ωB97X-D3(BJ) predicts that gaseous InMeF(dmp)⁺ (doublet, cation of: (3-dimethylaminopropyl)fluoro(methyl)indium) has a widest angle at indium between In–C and In–F bonds of 140 °, a θ_min(C–In–N) of 80 °, a widest angle at indium between In–C and In–N bonds of 123 ° and a F–In–N valence angle of 93 °.